Simulation summary

Compound & Symmetry & Theory & Result \\
\hline
Li8ZrO6 & R-3 & SCAN & orientationally averaged effective hole mass (harmonic average) 1.376 mₑ \\
Sr3NP & No. 221 & PBE & volume 26.1 Å^3/atom \\